Calculated properties

BiCu2O4 in Fddd by r2SCAN+U => quadrupole coupling size (Cu) 64.5 MHz, highest NQR line (Cu) 32.3 MHz, field gradient Vzz (O) -6.06 ×10²¹ V/m², field gradient's asymmetry (O) 0.88, quadrupole coupling size (O) 3.75 MHz, highest NQR line (O) 1.01 MHz
MgZrIr2 in P4/mmm, #123 by r2SCAN meta-GGA => quadrupole coupling size (Zr) 10.5 MHz, highest NQR line (Zr) 3.16 MHz
BiCuIrO5 in P-1, #2 by r2SCAN+U => quadrupole coupling size (Cu) 50.1 MHz, highest NQR line (Cu) 25.4 MHz
CuZnF6 in P-31c, #163 by r2SCAN meta-GGA => quadrupole coupling size (Zn) 5.33 MHz, highest NQR line (Zn) 1.60 MHz, field gradient Vzz (F) 22.7 ×10²¹ V/m², field gradient's asymmetry (F) 0.25
Ti4CoSb2 in I4/mcm, #140 by r2SCAN meta-GGA => quadrupole coupling size (Co) 8.09 MHz, highest NQR line (Co) 1.73 MHz, field gradient Vzz (Sb) 6.16 ×10²¹ V/m², field gradient's asymmetry (Sb) 0.35, quadrupole coupling size (Sb) 80.9 MHz, highest NQR line (Sb) 23.7 MHz
CsCoAcF6 in Imma, #74 by r2SCAN+U => quadrupole coupling size (Co) 80.5 MHz, highest NQR line (Co) 15.5 MHz, field gradient Vzz (Ac) 22.2 ×10²¹ V/m², field gradient's asymmetry (Ac) 0.92
CsRb3Th2Te6 in C2/m, #12 by r2SCAN+rVV10 => quadrupole coupling size (Th) 971 MHz, highest NQR line (Th) 270 MHz
Cs2Rb2BeSb2 in R-3m, #166 by r2SCAN+rVV10 => quadrupole coupling size (Rb) 1.14 MHz, highest NQR line (Rb) 0.571 MHz, field gradient Vzz (Be) -1.05 ×10²¹ V/m², field gradient's asymmetry (Be) 0.00, quadrupole coupling size (Be) 1.35 MHz, highest NQR line (Be) 0.674 MHz